Computed values

transition-state theory on HSE06-D3(BJ)//r²SCAN+rVV10 run on amorphous SiO2 with 4.1 OH per nm², reaction O-H* + MoCl5 → O-MoCl4* + HCl at a full inhibitor layer of methanesulfonic acid (bound by MeSO3H + OH* → CH3SO3* + H2O; 3.4 per nm²), 1.45 nm² cell, gas at 10 Pa (remark: not checked against measurements; a higher saddle may lie on the way; one patch of a glass that a learned potential made; the slab has a lower form; with estimated vibrations) finished: log10 of the rate constant of the reaction from the adsorbed state in s⁻¹ (400 °C) = -8.1
r²SCAN+rVV10 run on Gd-substituted polar orthorhombic ZrO₂ with Gd on 12.5% of cation sites and 3.12% of the O sites vacant to compensate it, (001) film, biaxial strain ε = 0%, one quasi-random cation arrangement in a Zr₂₈Gd₄O₆₂ cell (remark: a more distorted form of the stress-free polar phase is lower) finished: mean Born effective charge of Gd = 4.05 e, mean Born effective charge of Zr = 5.30 e, mean Born effective charge of O = -2.65 e
r²SCAN on r²SCAN+rVV10 geometries run on hydroxylated m-HfO₂(1̄11) with terminal and bridging OH coverages of 2.3 and 2.3 nm⁻², surface O atom (bonded to 2 H and Hf; donating an H bond to F; 0.2 Å above the adsorbate-free surface's top heavy atom) beside intact adsorbed hexafluorobutadiene, coverage = 0.76/nm2 (remark: a bond of the surface opens) finished: Bader charge of O (ground state) = -1.31 e, Bader charge of O (with the core hole, counting its charge) = -1.05 e
r²SCAN run on amorphous oxide with a metal composition of In:Ga:Zn = 4:2:3, In atom (neighbours O at 2.03, 2.16, 2.28, 2.34 and 2.38 Å; H at 1.87 Å; nearest metal In at 3.17 Å; 1.87 Å from the defect) at interstitial H (charge -1; as H on metal; nearest metals In at 1.9 Å, In at 1.9 Å, Ga at 2.8 Å, Ga at 2.9 Å and In at 3.2 Å) (remark: not checked against measurements; a learned potential made the glass; usually not the lowest form at this charge; without the cell's charged background, about 0.2 eV higher per unit of positive charge; with the core hole its sign may differ) finished: initial-state In 1s binding-energy shift (relative to its element's mean in the defect-free film) = 0.28 eV, initial-state In 1s binding-energy shift (relative to the same atom without the defect) = 0.00 eV